* Ag2SnSe2S (space group Cmc21), (310) surface, slab: large: r2SCAN+rVV10 H adsorption energy with the functional used in this calculation 0.32 eV
* tetragonal ordered InSb<sub>0.5</sub>P<sub>0.5</sub> (space group I-42d): HSE06 calculated band gap E<sub>g</sub> 0.8 eV